DFT results

| compound | symmetry | case | method | remark | result |
|---|---|---|---|---|---|
| Si2H6 adsorbed on Si-terminated Mo3Si(110) precovered with 8.9 Cl per nm² | - | 1.35 nm² cell | rev-vdW-DF2 | this method missed its lab check on clean surfaces; an adsorbed state may be short-lived; an adsorbate has partly split; it binds differently on the clean surface | change in adsorption energy from the clean surface (positive if weaker) 1.44 eV |
| HfO2 (hafnium oxide) | Pca2_1 | complex formed by a silicon dopant on a hafnium site and a zirconium dopant on a hafnium site (Si_{Hf}–Zr_{Hf}), charge -1, spin 1/2, about C1 symmetry, nucleus: O with 1 Si at 1.71 Å and 2 Hf at 2.11 to 2.23 Å, 1.71 Å from the atom with the most spin | HSE06 | the electron may be partly the host's own | principal ¹⁷O hyperfine value (smallest in size) -44.6 MHz; principal ¹⁷O hyperfine value (middle in size) -45.5 MHz; principal ¹⁷O hyperfine value (largest in size) -68.2 MHz; core-polarization part of the isotropic ¹⁷O hyperfine coupling 5.11 MHz |
| bare β-Ga2O3(010) | - | ordered monolayer of the carboxylic acid C13H26O2 (R-COOH → RCOO* + H*, R = dodecyl, H* on a surface anion), 4.37 molecules per nm², 3 per cell | rev-vdW-DF2 | this kind of calculation missed its lab check; such changes were mostly too negative | change in work function on coating (the step in the vacuum level, with no band bending) -1.72 eV |
| BN | F-43m | Cu on B's site, charge +1, spin 3/2, about Td symmetry, nucleus: B with 4 N at 1.55 to 1.56 Å, 5.13 Å from the atom with the most spin, mean of 12 alike | HSE06 | in a test radical the isotropic part was over 25% off the all-electron value | isotropic ¹¹B hyperfine coupling a 0.11 MHz; axial ¹¹B hyperfine coupling b (A∥ = a + 2b) 0.29 MHz |